Calculated properties

Compound & Space group & Case & Functional & Result \\
\hline
SrMg$_{2}$CaH$_{8}$ & P$\bar{3}$m1, No. 164 & - & PET-OMat-S (machine-learned potential) & min. optical phonon freq. at Γ (imag. as negative) -424.8 cm-1 \\
ordered Ga$_{1.5}$Al$_{0.5}$O$_{3}$ & R3, No. 146 & +0.75% axial strain in the [0001] direction & DFT-PBEsol & min. optical phonon freq. at Γ (imag. as negative) 163.1 cm-1; ε$_{∞}$ (isotropic average) 4.068; mean long-wavelength refractive index 2.017; extraordinary minus ordinary refractive index -0.020 \\
VTaO$_{4}$ & P$\bar{4}$m2, No. 115 & - & PET-OMat-S (machine-learned potential) & min. optical phonon freq. at Γ (imag. as negative) -54.34 cm-1 \\
V$_{2}$RuNiSi$_{2}$ & R3m, No. 160 & - & PET-OMat-S (machine-learned potential) & min. optical phonon freq. at Γ (imag. as negative) 123.3 cm-1 \\